DFT results

gaseous InH2(OiPr)⁻, doublet, anion of: dihydrido(isopropoxo)indium by ωB97X-D3(BJ) => shortest central atom–ligand distance d(In–H) 1.784 Å, max. central atom-ligand distance d(In-H) 1.795 Å, distance between the indium and oxygen atoms 2.102 Å, angle subtended at In by two H atoms 115 deg, smallest H–In–O bond angle 102 deg, largest ∠H–In–O 104 deg